Simulation summary

MgTi2O4 (space group Fd-3m) by LAK → DOS near EF (about ±0.4 eV) 0.428 states/eV per atom, spin polarization near EF 84.01 %, largest single-site spin moment (m_max) 0.861 μ_B
Zr2AlN (space group R-3m) by DFT-HSE06 → DOS near EF (about ±0.4 eV) 0.319 states/eV per atom
Co2AlGa (space group Fm-3m) by DFT-HSE06 → DOS near EF (about ±0.4 eV) 0.277 states/eV per atom
La2PtAl6Si4 (space group R-3m) by r²SCAN+SOC → DOS near EF (about ±0.4 eV) 0.264 states/eV per atom
4H(a)-TaSe2, Bi_Se center (site 3 of 4), 1 in 24 by r²SCAN+D3(BJ) → DOS near EF (about ±0.4 eV) 0.650 states/eV per atom
MgV2O4 (space group Imma), Se_O center (next to 2 Mg and 2 V), 1 in 16 by optB86b-vdW → DOS near EF (about ±0.4 eV) 0.466 states/eV per atom, spin polarization near EF 94.70 %, total magnetization of the cell 16 μ_B, largest single-site spin moment (m_max) 2.027 μ_B
TiCr2 (space group Fd-3m), vanadium replacing Ti, 1 in 8 by DFT-PBEsol → DOS near EF (about ±0.4 eV) 0.652 states/eV per atom
Mg2Sc3Ni3 (space group P63/mcm), Au substituting for Ni, 1 in 12 by DFT (LDA) → DOS near EF (about ±0.4 eV) 0.813 states/eV per atom
Ti4Rh5Cu (space group P4/mmm), Co substituting for Cu, 1 in 4 by DFT-r2SCAN → DOS near EF (about ±0.4 eV) 0.862 states/eV per atom, spin polarization near EF -4.90 %, total magnetization of the cell 2.551 μ_B, largest single-site spin moment (m_max) 2.174 μ_B
NiCu7Zn4 (space group P-1) by DFT-PBEsol → DOS near EF (about ±0.4 eV) 0.338 states/eV per atom
Ni6AuCu2Sn3 (space group I4/mmm), neutral V_Ni center (8-fold site), 24-atom cell by DFT-HSE06 → DOS near EF (about ±0.4 eV) 0.383 states/eV per atom
Zr3PtN (space group Cmcm), neutral V_Zr center (15-fold site), 30-atom cell by DFT-r2SCAN → DOS near EF (about ±0.4 eV) 0.596 states/eV per atom
Hf2ZrAl (space group P4/mmm), Pb_Al center, 1 in 8 by vdW-DF-cx → DOS near EF (about ±0.4 eV) 0.858 states/eV per atom
Nb6Mo5Al (space group C2/m) by DFT (LDA) → DOS near EF (about ±0.4 eV) 0.664 states/eV per atom
LaY4Bi4Sb (space group Immm) by HLE17 → DOS near EF (about ±0.4 eV) 0.540 states/eV per atom
Ti3MoZn2 (space group Cmmm) by N12 → DOS near EF (about ±0.4 eV) 0.879 states/eV per atom